formula	space group	system	method	result
MnTe5Zn4	Cm	neutral manganese-on-tellurium antisite (site 3 of 5), 30-atom cell, chemical potentials of the pure elements	PET-OMat-S (machine-learned potential)	formation energy 4.1 eV
Sc2AlBiO6	R3	-	PBEsol	volume 11 Å³/atom